Calculated properties

Fm-3m CaO(100) on P63/mmc ScAl3C3(10-14), fit 2 by r2SCAN+rVV10 with HSE06 band edges -> valence offset (film less substrate) -3.61 eV, conduction offset (film less substrate) 0.969 eV
Ti2Ta2V6GaAl3C6 (P-6m2) by r2SCAN meta-GGA (remark: the magnetic order is undecided) -> net moment 0.00 μB/atom
V2O5(001) on PbTe(110) by r2SCAN+rVV10 -> work of separation 0.532 J/m², shortest distance across 2.37 Å, interface dipole 2.27 eV
TaTe4(110) on cubic ZnS(110) by r2SCAN+rVV10 -> shortest distance across 2.75 Å, interface dipole -1.14 eV